First-principles data

| formula | case | theory | computed VBM–CBM gap (at the transition state) [eV] |
|---|---|---|---|
| Hf0.5Zr0.5O2 (polar orthorhombic, No. 29) doped with Al on 6.25% of cation sites and H on 3.12% of anion sites | 0 GPa, one Hf15Zr15Al2O62H2 quasirandom supercell, spatially uniform +P to −P switching, cross-plane oxygen motion through Pbcm | HSE06 on r2SCAN+rVV10 geometries | 5.52 |